{"compound": "YbPO4", "space_group": "I41/amd", "system": "(101) surface, ending in Yb over 2 O", "method": "r2SCAN", "perpendicular relaxation of the outermost ytterbium atoms away from the slab's central plane [Å]": -0.29}
{"compound": "Mg₄PdY₅", "space_group": "P4/mmm, tetragonal", "system": "(101) surface, YMg termination above YMg and YPd", "method": "r2SCAN", "perpendicular relaxation of the outermost magnesium atoms away from the slab's central plane [Å]": 0.13, "perpendicular relaxation of the outermost yttrium atoms away from the slab's central plane [Å]": -0.14}
{"compound": "Mg₄O₉W₂", "space_group": "C2/c, monoclinic", "system": "(100) surface, Mg₂O termination above 2 O and W₂O₂", "method": "r2SCAN+U", "perpendicular relaxation of the outermost magnesium atoms away from the slab's central plane [Å]": -0.36, "perpendicular relaxation of the outermost oxygen atoms away from the slab's central plane [Å]": -0.03}
{"compound": "B", "space_group": "Pnnm", "system": "(011) surface, ending in B over B, B and B", "method": "r2SCAN", "perpendicular relaxation of the outermost boron atoms away from the slab's central plane [Å]": -0.47}
{"compound": "In₅IrYb", "space_group": "P4/mmm, tetragonal", "system": "(112) surface, 2 In termination above YbIrIn", "method": "r2SCAN", "perpendicular relaxation of the outermost indium atoms away from the slab's central plane [Å]": 0.21}
{"compound": "F₃La", "space_group": "P6₃cm, hexagonal", "system": "(10-10) surface, F termination above LaF, F and F3La", "method": "r2SCAN", "perpendicular relaxation of the outermost fluorine atoms away from the slab's central plane [Å]": 0.50}
{"compound": "Se₂Si", "space_group": "P2₁/c, monoclinic", "system": "(100) surface, Se termination above Se and Si", "method": "r2SCAN+rVV10", "perpendicular relaxation of the outermost selenium atoms away from the slab's central plane [Å]": 0.03}
{"compound": "MgMn₂Se₃", "space_group": "Immm, orthorhombic", "system": "(101) surface, MnSe termination above MgSe", "method": "r2SCAN", "perpendicular relaxation of the outermost selenium atoms away from the slab's central plane [Å]": 0.13, "perpendicular relaxation of the outermost manganese atoms away from the slab's central plane [Å]": -0.30}
{"compound": "Cl₅Cs₃Hg", "space_group": "Pnma, orthorhombic", "system": "(010) surface, Cs termination above Cl", "method": "r2SCAN+rVV10", "perpendicular relaxation of the outermost cesium atoms away from the slab's central plane [Å]": -0.30}
{"compound": "Mg(NH3)(H5BN)2", "space_group": "P21/c", "system": "(100) surface, ending in half a plane of H over N", "method": "r2SCAN+rVV10", "perpendicular relaxation of the outermost hydrogen atoms away from the slab's central plane [Å]": 0.22}
{"compound": "Ag5SbS4", "space_group": "Cmc21", "system": "(110) surface, ending in half a plane of Ag over half a plane of S, half a plane of S, half a plane of Ag and Ag", "method": "r2SCAN", "perpendicular relaxation of the outermost silver atoms away from the slab's central plane [Å]": -0.73}
{"compound": "BaSrGa3", "space_group": "Cmcm", "system": "(170) surface, ending in Ga over Ga and BaGa", "method": "r2SCAN", "perpendicular relaxation of the outermost gallium atoms away from the slab's central plane [Å]": -0.22}
{"compound": "F₈NiSb₂", "space_group": "C2/c, monoclinic", "system": "(11-1) surface, half a layer of F termination above Sb", "method": "r2SCAN+U", "perpendicular relaxation of the outermost fluorine atoms away from the slab's central plane [Å]": 0.60}
{"compound": "Rh₃Te₂", "space_group": "Cmcm, orthorhombic", "system": "(110) surface, half a layer of Te termination above Te", "method": "r2SCAN", "perpendicular relaxation of the outermost tellurium atoms away from the slab's central plane [Å]": -0.17}
{"compound": "AgBaMg₂Pt", "space_group": "I4mm, tetragonal", "system": "(110) surface, half a layer of Mg termination above BaPtAg", "method": "r2SCAN", "perpendicular relaxation of the outermost magnesium atoms away from the slab's central plane [Å]": -0.11}
{"compound": "HfMgO₆Y₂", "space_group": "P2₁/c, monoclinic", "system": "(010) surface, 2 O termination above YO", "method": "r2SCAN", "perpendicular relaxation of the outermost oxygen atoms away from the slab's central plane [Å]": -0.27}
{"compound": "CdNi₄Tm", "space_group": "F-43m, cubic", "system": "(100) surface, half a layer of Cd termination above 2 Ni", "method": "r2SCAN", "perpendicular relaxation of the outermost cadmium atoms away from the slab's central plane [Å]": -0.06}
{"compound": "Ba6NiPd", "space_group": "P-31c", "system": "(0001) surface, ending in half a plane of Pd over 3 Ba", "method": "r2SCAN", "perpendicular relaxation of the outermost palladium atoms away from the slab's central plane [Å]": -0.41}
{"compound": "Ba₃Bi₂O₆", "space_group": "I4/mmm, tetragonal", "system": "(100) surface, Ba₃Bi₂O₆ termination above Ba₃Bi₂O₆", "method": "r2SCAN", "perpendicular relaxation of the outermost bismuth atoms away from the slab's central plane [Å]": -0.16}
{"compound": "In₃Se₄", "space_group": "R-3m, rhombohedral", "system": "(0001) surface, Se termination above In", "method": "r2SCAN+rVV10", "perpendicular relaxation of the outermost selenium atoms away from the slab's central plane [Å]": 0.01}
{"compound": "Fe₂ScSi₂", "space_group": "Pbcm, orthorhombic", "system": "(011) surface, Sc termination above Si", "method": "r2SCAN", "perpendicular relaxation of the outermost scandium atoms away from the slab's central plane [Å]": -0.01}
{"compound": "C₃TiZr₂", "space_group": "P-3m1, trigonal", "system": "(10-12) surface, C3TiZr2 termination above C3TiZr2", "method": "r2SCAN", "perpendicular relaxation of the outermost zirconium atoms away from the slab's central plane [Å]": -0.03, "perpendicular relaxation of the outermost titanium atoms away from the slab's central plane [Å]": -0.20}
{"compound": "Ni₂Pt₃Zn", "space_group": "P4/mmm, tetragonal", "system": "(100) surface, half a layer of Ni₂Zn termination above 3 Pt", "method": "r2SCAN", "perpendicular relaxation of the outermost nickel atoms away from the slab's central plane [Å]": -0.27, "perpendicular relaxation of the outermost zinc atoms away from the slab's central plane [Å]": -0.13}
{"compound": "BiO₂Sm₂", "space_group": "I4/mmm, tetragonal", "system": "(001) surface, half a layer of Bi termination above Sm", "method": "r2SCAN", "perpendicular relaxation of the outermost bismuth atoms away from the slab's central plane [Å]": -0.08}
{"compound": "BaSnZn", "space_group": "P6₃/mmc, hexagonal", "system": "(10-12) surface, ZnSn termination above 2 Ba", "method": "r2SCAN", "perpendicular relaxation of the outermost zinc atoms away from the slab's central plane [Å]": -0.39, "perpendicular relaxation of the outermost tin atoms away from the slab's central plane [Å]": -0.12}
{"compound": "InN₇P₄", "space_group": "Pmn2₁, orthorhombic", "system": "(010) surface, In (out of InP₂) termination above 2 N, 2 P (out of InP₂) and 3 N", "method": "r2SCAN", "perpendicular relaxation of the outermost indium atoms away from the slab's central plane [Å]": -0.17}
{"compound": "Sc2RhB6", "space_group": "Pbam", "system": "(041) surface, ending in B over RhB2", "method": "r2SCAN", "perpendicular relaxation of the outermost boron atoms away from the slab's central plane [Å]": -0.15}
{"compound": "Al₁₂Re", "space_group": "Im-3, cubic", "system": "(211) surface, half a layer of Al termination above Al", "method": "r2SCAN", "perpendicular relaxation of the outermost aluminum atoms away from the slab's central plane [Å]": -0.22}
{"compound": "O₅Sc₂Sr₃Te", "space_group": "P4/mmm, tetragonal", "system": "(001) surface, half a layer of Te termination above Sr", "method": "r2SCAN", "perpendicular relaxation of the outermost tellurium atoms away from the slab's central plane [Å]": -0.29}
{"compound": "AgCu₄U", "space_group": "F-43m, cubic", "system": "(100) surface, half a layer of Ag termination above 2 Cu", "method": "r2SCAN", "perpendicular relaxation of the outermost silver atoms away from the slab's central plane [Å]": -0.23}
{"compound": "Na3MgHP2O8", "space_group": "P-1", "system": "(101) surface, ending in half a plane of NaH over NaO", "method": "r2SCAN", "perpendicular relaxation of the outermost hydrogen atoms away from the slab's central plane [Å]": -0.81, "perpendicular relaxation of the outermost sodium atoms away from the slab's central plane [Å]": -0.60}
{"compound": "Ca₃MnNiO₆", "space_group": "R-3c, rhombohedral", "system": "(11-20) surface, 2 Ca termination above 2 O", "method": "r2SCAN+U", "perpendicular relaxation of the outermost calcium atoms away from the slab's central plane [Å]": -0.21}